Simulation summary

According to PBEsol, beta-CuI (P6₃mc) has an electron band mass of 0.15 mₑ. In the lab, CuI (F-43m) shows an electron mass of 0.33 m_e (from emission band temperature shift, exciton-electron collision emission).
According to PBEsol, tetragonal TiSiC₂ (P4̄m2) has an electron band mass of 0.50 mₑ.
According to GLLB-SC, Li3Sb (Fm-3m) has an electron band mass of 0.36 mₑ.
According to PW91, NaNCO (R3m) has an electron band mass of 0.66 mₑ.
According to PBEsol+D3(BJ), trigonal AlBPSb (P3m1) has an electron band mass of 0.26 mₑ.
According to PBEsol, zinc-blende BeS (+2.4% [111] uniaxial strain) has an electron band mass of 0.36 mₑ.
According to PBEsol, tetragonal GeS₂ (I4̄2d) has an electron band mass of 0.85 mₑ.
According to r2SCAN, B1 SrS (remark: doubtful: the differences between the cells may be largely numerical noise or rounding) has an electron band mass of 0.40 mₑ.